DFT results

Calculations on Hf2TiNbN4 in I-4m2 with PBEsol yield a density of states within about 0.2 eV of the Fermi level of 0.406 states/eV per atom, a shear modulus (Hill average) of 168.5 GPa, a Young's modulus (Hill average) of 424.6 GPa, an elastic constant C11 of 650.4 GPa, an elastic constant C12 of 118.4 GPa and an elastic constant C13 of 116.9 GPa.

With LDA, we obtain for a neutral indium-on-aluminum antisite (InAl) (next to 11 Al and 1 In) in InAl₈ in I4/mmm, #139 (supercell of 27 atoms) (remark: doubtful) a density of states within about 0.4 eV of the Fermi level of 0.433 states/eV per atom.